DFT results

Within r²SCAN, hexagonal BaCrSe₃ (P6₃/mmc) is found to have a density of 5.60 g cm⁻³, an energy relative to competing phases of 81 meV per atom, an E_coh of 3.94 eV/atom and a Fermi-level density of states of 0.93 per eV per atom.